Task: estimate the r2SCANh result for Sr4GeN4 (C2/c, monoclinic).
Answer: mean atomic volume 18.1 A^3/atom

Task: estimate the r²SCAN result for RhNbO4 (I41md, tetragonal).
Answer: ρ 6.41 g cm⁻³, energy above the lowest-energy combination of other phases 12 meV per atom and cohesive energy of the solid 5.94 eV per atom